Computed values

r²SCAN predicts that intermetallic Nb5In3 [Cmmm] has a volume of 19.1 Å³ per atom.

PET-MAD-S 1.6 (machine-learned potential) predicts that Ag2HgSnS3Se [Cm] (-1% axial strain in the [010] direction) has a volume of 25.4 Å³ per atom.